Simulation summary

B4Ta3 (No. 71) / r2SCAN with spin–orbit coupling (remark: not checked against measurements) / AFS (sum of spin-up and spin-down): 27.2 Å⁻² / ⟨vF⟩: 7.69 ×10⁵ m/s / N(EF): 0.247 states/(eV atom)
Pt3Ge2 (Cmcm) / LAK (remark: not checked against measurements; the lattice has imaginary phonons at 295 K in one or more functionals) / AFS (sum of spin-up and spin-down): 23.6 Å⁻² / ⟨vF⟩: 7.69 ×10⁵ m/s / N(EF): 0.342 states/(eV atom)
Cu2LaSi2 (No. 139) / GGA-PBEsol (remark: not checked against measurements) / AFS (sum of spin-up and spin-down): 20.2 Å⁻² / ⟨vF⟩: 7.56 ×10⁵ m/s / N(EF): 0.292 states/(eV atom)